Simulation summary

Q: What does DFT (r2SCAN) give for LaFeIrSi2 (I-4m2)?
A: The average volume per atom is 17.2 A^3/atom.

Q: What does DFT (r2SCAN) give for Ca2Ac (P-3m1)?
A: The ρ is 3.88 g/cc and the E_coh is 2.54 eV per atom.